Simulation summary

1. lanthanum tritelluride (LaTe₃) [Cmcm], at the r2SCAN equilibrium geometry, lattice constants ordered a < c < b: DFT-HSE06 (remark: without dispersion, so weakly bound layers or chains may lie too far apart) ρ₀λ product along a (constant mean free path approximation) 14.7 ×10⁻¹⁶ Ω m², ρλ along the b axis at constant λ 3700 ×10⁻¹⁶ Ω m², ρ₀λ product along c (constant mean free path approximation) 14.7 ×10⁻¹⁶ Ω m², resistivity × mean free path (constant MFP, based on direction-averaged conductivity) 21.9 ×10⁻¹⁶ Ω m²